Calculated properties

1. Ag3Cu [P4/nmm], (100) face, 5.7 Å thick: LDA calculated band gap Eg 0.00 eV
2. Zr6PtPd [I4/mmm], (100) face, 11.7 Å thick: HSE12s near-Fermi-level density of states (DOS, window half-width ≈ 0.2 eV) 0.812 states/eV per atom
3. In4Al7GeP12 [P1], distant dopant pair: r2SCAN (remark: doubtful: the reference from which the result counts may be unsound) pair association energy (negative favors association) -0.216 eV
4. Sc2CuS [Cmcm], (110) surface, 10.5 Å film: optB88-vdW (remark: doubtful: it includes the strain energy of another functional's geometry) surface energy σ 1.66 J/m²
5. tetragonal Pt2Si: PBEsol near-Fermi-level density of states (DOS, window half-width ≈ 0.4 eV) 0.270 states/eV per atom
6. 3R beta-CuCNS, Te incorporated on the N sublattice, 1-in-13 replacement: r²SCAN+rVV10 (remark: doubtful: it includes the strain energy of another functional's geometry) substitutional energy 3.90 eV
7. Ir2Rh7 [P-31m], (11-20) face, 4.6 Å thick: HSE06 workfunction 5.14 eV
8. VSnS4 [P21/c], (001) face, 6.2 Å thick: HSE06 maximum local spin moment 1.144 μB
9. Ca2MnWN4 [Pmn21], neutral Ca-on-Mn antisite, 32-atom supercell: PBEsol calculated widest DOS gap near the Fermi level EF 0.608 eV, calculated HOMO-LUMO energy gap ΔEHL 0.608 eV
10. InAl4AsSb4 [R3m], Pb incorporated on the In sublattice, 1-in-4 replacement: r2SCAN a 4.359 Å, lattice parameter c 53.69 Å, mean dopant-site bond length (CN = 4) 2.905 Å, relative variation of the volume per atom 0.918 %
11. Ga2V2O7 [C2/m], (010) face, 4.3 Å thick: r2SCAN net magnetic moment μ 0.18 Bohr magnetons per atom
12. NbAu [Cmme], Mo incorporated on the Nb sublattice, 1-in-16 replacement: PBEsol substitutional energy 0.42 eV
13. Au2GaSb [I-42d]: PET-OMat-S (machine-learned potential) atomic volume 22.9 Å3/atom
14. Zr3SnN [Cmcm], (100) face, 6.9 Å thick: r2SCAN workfunction 3.30 eV
15. WReTe4 [P-1]: r²SCAN+D3(BJ) atomic volume 25.9 Å3/atom
16. Rh2Pd3, (0001) thin film, around 11 Å thick, {111} surface in the parent cubic setting, substitutional Cu on the outermost Rh sites: PBEsol calculated band gap Eg 0.00 eV
17. HfNb2P [Cmcm], (010) face, 4.9 Å thick: r²SCAN+SOC (remark: doubtful) near-Fermi-level density of states (DOS, window half-width ≈ 0.2 eV) 1.069 states/eV per atom
18. Mg3NiO4 [Pm-3m], Fe incorporated on the Ni sublattice, 1-in-8 replacement: r²SCAN+rVV10 (remark: doubtful: the run may have ended in a false, metastable or unconverged electronic or spin state) total magnetization of the cell 2.081 μB
19. Sc3Mo4 [I4/mmm], (100) face, 4.8 Å thick: HSE06 near-Fermi-level density of states (DOS, window half-width ≈ 0.2 eV) 1.038 states/eV per atom
20. FeSi-type CrGe, (001) face, 9.4 Å thick: PBEsol (remark: doubtful) average distance from each atom to its closest neighbor 2.368 Å, slab thickness between the outermost nuclei 8.174 Å, shortest interatomic contact 2.224 Å
21. ZrNi5B2 [Immm], (100) face, 8.4 Å thick: r²SCAN+SOC workfunction 4.43 eV
22. FeNiTe [P-3m1], nanosheet, 1 layer thick: rVV10 average distance from each atom to its closest neighbor 2.508 Å, thickness d from the bottommost to the topmost atom 4.624 Å, a 4.052 Å
23. Fe5Ir [P4/mmm], (101) face, 10.7 Å thick: r2SCAN workfunction 4.10 eV
24. MgTe [R3m], S incorporated on the Te sublattice (site 3 of 3), 1-in-12 replacement: r2SCAN a 4.529 Å, lattice parameter c 33.15 Å, mean dopant-site bond length (CN = 4) 2.526 Å, relative variation of the volume per atom -3.237 %